Calculated properties

HSE06 on r2SCAN geometries run on underdense amorphous InGaZnO4 of density 4.75 g/cm³, H atom (neighbours Ga at 1.64 Å (which has 3 O), In at 2.11 Å (4 O); nearest O at 2.66 and 2.85 Å) at an O vacancy holding two H (charge +2; as one H on metal and a hydroxyl; the missing O was bonded to 1 In, 1 Ga and 1 Zn; nearest metals Ga at 1.8 Å, In at 2.1 Å, Zn at 2.6 Å, Ga at 3.1 Å and Zn at 3.8 Å) (remark: such values missed their lab check, which had only other elements; a learned potential made the glass) finished: ²H C_Q = 0.069 MHz, η (EFG) = 0.13
r2SCAN molecular dynamics run on clean W(100) surface, one impact of a neutral 8 eV He atom, incident along the normal, on a line that passes 1.86 Å from W at the top and 1.91 Å from W at the top, slab at 0 K (remark: one trajectory, not a mean) finished: kinetic energy of the remaining atoms at the end of the simulation (127 fs) = 0.65 eV, ΔE_pot at end of run (127 fs) = 0.50 eV, total energy absorbed by the damping that represents the bulk at the final time of 127 fs = 0.06 eV
r2SCAN on r2SCAN+rVV10 geometries run on bare C54-TiSi2(001), F atom (bonded to W, and to Ti of the surface; F-W 2.12 Å, F-surface Ti 2.05 Å; one of 2 alike) of intact adsorbed WF6, coverage 0.64 per nm² (remark: the thin slab distorts; the surface is metastable, as it has a lower form; at best metastable, as a reacted form is lower) finished: F Bader charge (ground state) = -0.70 e, final-state partial charge on F from Bader analysis, including the charge of the core hole = -0.04 e, Bader electron gain ΔN of the adsorbate in response to core ionization (overestimates the transferred charge) = 0.56
DFT (r2SCAN) run on Sb_i in a-SiCN:H ([H] = 39 at.%), charge 0, mean over cells (remark: not checked against measurements; the glass is a bond-switching model; charge or spin leaves the guest in some cells) finished: Em for migration 10 Å away from the lowest-energy site = 2.65 eV
PBEsol ΔSCF on r2SCAN+rVV10 geometries run on bare Si(100), with buckled dimers (p(2×2)), Ti atom (in Br3Ti; bonded to 3 Br, and to 4 Si of the surface) of reacted TiBr4 (split into Br3Ti (on Si) and Br (on Si)), coverage 0.85 per nm² (remark: not checked against measurements; other products may be lower; less sure, as electrons probably drifted into a level that the hole pulls down; less sure for a transition metal in a compound) finished: ΔBE(Ti 2p3/2) vs. gas-phase TiBr4 (reference Ti bonded to 4 Br) = -3.37 eV
r2SCAN+rVV10 run on single In adatom on suspended graphene with one C vacancy, biaxially stretched by 6% (remark: this method missed its lab check) finished: binding energy at the most stable site, relative to the free atom (positive = bound) = 3.72 eV, transition-state energy relative to the isolated atom, for passage through the sheet = -3.34 eV, adsorption energy at the most stable site relative to bulk In, negative if more stable than the bulk = -1.08 eV, energy relative to bulk In at the transition state for passing through = -0.70 eV
ωB97X-D3(BJ) run on gaseous 4-ClC6H4NH2⁺, doublet, cation of: 4-chloroaniline finished: vibrational zero-point energy = 2.982 eV
PBEsol on HSE06 geometries run on 4H-SiC(11-20)/SiO2 interface structure, Si dangling bond (backed by three C) (charge +1; 1.1 Å into the 4H-SiC from the interface; nearest its centre are Si at 0.0 Å, C at 1.7 Å and C at 1.8 Å) in a stack (remark: atoms' shifts narrowly missed their lab check; one small model of the interface) finished: defect-induced Si 2p core-level binding energy shift (initial-state approximation, single atom at 2.9 Å from the defect centre, lower-valued of 2 groups there) = 0.56 eV, initial-state ΔBE(Si 2p) due to the defect (avg. of 2 atoms, higher ΔBE of 2 site types 2.9 Å from defect center) = 0.75 eV, initial-state Si 2p BE with the defect minus that without it, for one atom 3.0 Å from the defect center = 0.53 eV, initial-state contribution to the defect-induced Si 2p binding-energy shift ΔEB, averaged over 2 atoms at a distance of 3.2 Å from the defect center = 0.59 eV, initial-state contribution to the defect-induced C 1s binding-energy shift ΔEB, averaged over 2 atoms at a distance of 3.2 Å from the defect center = 0.59 eV, initial-state C 1s BE with the defect minus that without it, for one atom 3.3 Å from the defect center = 0.45 eV
ωB97X-D3(BJ) run on the gas-phase ligand exchange MoOCl3 + AlH(CH3)2 → MoH(O)Cl2 + Al(CH3)2Cl finished: new Mo–H bond length in the first product = 1.66 Å, MBO of the newly formed Mo–H bond in product 1 = 0.95, charge on Mo in the first product from Hirshfeld population analysis = 0.72 e, distance between the newly bonded Al and Cl atoms in the second product = 2.11 Å, Mayer bond index for the Al-Cl bond formed in the second product = 1.14, q(Al) (Hirshfeld, second product) = 0.58 e
RPBE//rev-vdW-DF2 run on reaction cyclo[CCHCHCHCHCH]* → CHCHCHCHCCH* on N/Ti-terminated TiN(100) (remark: not checked against measurements) finished: ΔE of reaction with adsorbates at infinite separation = 2.69 eV
r2SCAN+rVV10 run on α-cristobalite SiO2(101) slab terminated by 4.9 single Si–OH groups per nm² of surface, etch step (*O)SiF3 + CH3F(g) → *OCH3 + SiF4(g) (CH3F breaking the last Si-O back bond; once the site has reacted with 2 HF), 1.63 nm² cell (remark: this method missed its lab check on barriers; a higher saddle may lie on the way; the saddle covers only a later part of the step) finished: barrier height ΔE‡ above the adsorbed pre-reaction complex = 2.48 eV, relative TS energy (separated reactants = 0) = 2.07 eV
hybrid DFT (HSE06) run on (100)-oriented orthorhombic Hf0.5Zr0.5O2 on amorphous Al2O3, Al atom (bonded to 4 O at 1.75 to 1.79 Å; 3.4 Å into the amorphous Al2O3 from the interface) in a stack (remark: one small model of the interface; the alloy is an ordered stand-in) finished: IAO partial charge on Al in the ground state = 1.36 e
DFT-PBEsol run on Ir (Fm-3m, no. 225), in compression along [110], other stresses relaxed finished: compressive load per unit instantaneous area at 0.8% axial shortening = 5.23 GPa, compressive load per unit instantaneous area at 2% axial shortening = 14.0 GPa, compressive load per unit instantaneous area at 4% axial shortening = 30.9 GPa, compressive load per unit instantaneous area at 6% axial shortening = 51.0 GPa, compressive load per unit instantaneous area at 8% axial shortening = 74.3 GPa, compressive load per unit instantaneous area at 10% axial shortening = 100.8 GPa
harmonic transition-state theory on RPBE//rev-vdW-DF2 run on the reaction Al(Me-amd)(CH3)2* → Al(Me-amd)(CH3)* + CH3* on Al/Sc-terminated Al3Sc(111), Me-amd: N,N'-dimethylacetamidinate (remark: the reactant is unbound in this method, so this means little) finished: lg(k_fwd/s⁻¹) at 200 °C = 8.7, lg(k_fwd/s⁻¹) at 300 °C = 9.6, lg(k_fwd/s⁻¹) at 400 °C = 10.2
PBEsol on HSE06 geometries run on C (Fd-3m, no. 227), V_{C}-H_{i} complex, charge 0, spin 3/2, about C3v symmetry (remark: a state with opposed spins is lower; not HSE06's ground state) finished: spin population summed over all C atoms = 2.81 electrons, spin population summed over all H atoms = 0.19 electrons
PBE0-D3(BJ) run on gas-phase reaction Fe(cod)(CO)3 → Fe(CO)3 + cod, cod: 1,5-cyclooctadiene (remark: not checked against measurements) finished: BDE at 298 K = 186.6 kJ mol⁻¹, entropy change of the reaction at 298 K and 1 bar = 228 J/(mol K)
RPBE ΔSCF on r2SCAN+rVV10 geometries run on gaseous (tert-butyl)tris(dimethylamido)tin (Sn(tBu)(NMe2)3), Sn atom (bonded to 3 N and C), isolated molecule finished: core-level Sn 3d5/2 binding-energy shift (relative to Sn bonded to 4 C in gaseous SnMe4) = -0.03 eV
transition-state theory on r2SCAN+rVV10 run on clean Ru(0001) surface, reaction HfCp(NMe2)3 → Hf(C5H5)(NMe2)2* + NMe2* (HfCp(NMe2)3 = (cyclopentadienyl)tris(dimethylamido)hafnium) at a full inhibitor layer of benzaldehyde (bound by benzaldehyde → C7H5O* + ½ H2; 2.5 per nm²), 1.57 nm² cell, gas at 10 Pa (remark: not checked against measurements; no saddle was found; the inhibitors move aside, over an unknown barrier; the product can fall back, so it assumes a further step that takes 1 s; the products lie above the transition state; with estimated vibrations) finished: log₁₀ of the net reaction rate per surface site (s⁻¹) at 150 °C, side reactions ignored = -37.2, log₁₀ of the net reaction rate per surface site (s⁻¹) at 250 °C, side reactions ignored = -34.0, log₁₀ of the net reaction rate per surface site (s⁻¹) at 350 °C, side reactions ignored = -31.8
B2GP-PLYP-D3(BJ)//ωB97X-D3(BJ) run on the gas-phase dissociative electron attachment e⁻ + COBr2 → CBr2 + O⁻ (remark: not checked against measurements) finished: thermochemical threshold at 0 K = 5.91 eV
binary-encounter-Bethe (BEB) theory on Hartree-Fock orbitals with an ωB97M-V threshold run on gaseous HfCl2(OEt), name: dichloro(ethoxo)hafnium (remark: not checked against measurements; Hartree-Fock's electronic state may differ from DFT's) finished: total electron impact ionisation cross-section at 8 eV = 0.110 Å², total electron impact ionisation cross-section at 10 eV = 0.436 Å², total electron impact ionisation cross-section at 12 eV = 0.714 Å², total electron impact ionisation cross-section at 15 eV = 2.30 Å², total electron impact ionisation cross-section at 20 eV = 6.11 Å², total electron impact ionisation cross-section at 30 eV = 11.4 Å²
transition-state theory on CCSD(T)//PBE0-D3(BJ) run on gas-phase reaction InH3 + H2O → InH2(OH) + H2 (remark: not checked against measurements; the barrier from the reactants' complex may be much higher) finished: log10 of the effective first-order rate constant in s⁻¹ for 100 Pa of coreactant at 200 °C = -2.3, log10 of the effective first-order rate constant in s⁻¹ for 100 Pa of coreactant at 300 °C = -1.3, log10 of the effective first-order rate constant in s⁻¹ for 100 Pa of coreactant at 400 °C = -0.5
ωB97X-D3(BJ) run on gaseous SbO2Cl⁺, doublet, cation of: chlorodioxoantimony finished: harmonic vibrational frequency of mode 1 of 6 (ascending order) = 139 cm^-1, harmonic vibrational frequency of mode 2 of 6 (ascending order) = 142 cm^-1, harmonic vibrational frequency of mode 3 of 6 (ascending order) = 164 cm^-1, harmonic vibrational frequency of mode 4 of 6 (ascending order) = 461 cm^-1, harmonic vibrational frequency of mode 5 of 6 (ascending order) = 688 cm^-1, harmonic vibrational frequency of mode 6 of 6 (ascending order) = 930 cm^-1
r2SCAN+rVV10 run on boron-doped Al0.75Sc0.25N, hexagonal BN-like polymorph with planarity enforced, 8.33% cation-site doping, clamped to the wurtzite phase's (0001) plane at -1% biaxial strain, one quasi-random Al32Sc12B4N48 cell finished: average QTAIM atomic charge of Al = 2.51 e, average QTAIM atomic charge of B = 2.28 e, average QTAIM atomic charge of Sc = 1.86 e, average QTAIM atomic charge of N = -2.33 e
DFT (r2SCAN) run on BAs (F-43m, no. 216), CTB on (111), a rotation twin, under 3% compressive strain along the plane's normal, counting the work against that constant stress (remark: not checked against measurements) finished: fault energy per unit area = 44.1 mJ/m²